First-principles data

At the PBEsol level, ScSnO2 [R-3m] shows a bulk modulus of 126 GPa.
According to PET-OMat-S (machine-learned potential), CaPd3ZnAl [P2/m] has a bulk modulus of 98 GPa.
At the MACE-MPA-0 (machine-learned potential) level, Y2ScInO [P4/mmm] shows a bulk modulus of 77 GPa.
At the PBEsol level, Tl2SiCl6 [Fm-3m] shows a bulk modulus of 19 GPa.
According to PET-MAD-S 1.6 (machine-learned potential), Ga4Ge2TeSe [I-4] has a bulk modulus of 57 GPa.
At the PET-MAD-S 1.6 (machine-learned potential) level, Ra2SrS3 [Immm] shows a bulk modulus of 45 GPa.
At the SevenNet-l3i5 (machine-learned potential) level, ScTlSSe [P-6m2] shows a bulk modulus of 43 GPa.
At the PET-OMAD-S (machine-learned potential) level, BeAg2SiTe4 [I-42m] shows a bulk modulus of 51 GPa.